Simulation summary

When PdPtNi₂GeTi (P4mm, no. 99) is calculated with r2SCAN, the alloy formation enthalpy from the P4mm parent compounds Pd₂Ni₂GeTi and Pt₂Ni₂GeTi is 26.62 meV per atom.